First-principles data

Task: estimate the r2SCAN result for La2VN3 (space group C2/c).
Answer: Drude plasma frequency 1.55 eV, rms Fermi velocity ⟨v_F²⟩^(1/2) 2.24 ×10⁵ m/s, ρλ 49.3 ×10⁻¹⁶ Ω m², min. plasma freq. 0.96 eV, ħω_p (max) 1.80 eV and product of resistivity and electron mean free path along the most favourable axis 37.2 ×10⁻¹⁶ Ω m²